Calculated properties

With r2SCAN+rVV10, we obtain for octafluorocyclobutane adsorbed on dried amorphous SiO2, with strained, exposed Si and 1.4 free OH per nm² (molecularly adsorbed at 0.69 per nm²) (remark: one small patch, and a learned potential made the glass; the surface is metastable, as it has a lower form) a Bader charge on the adsorbate (net, positive for electron loss) of -0.04 e and a change in vacuum level on adsorption of -0.06 eV.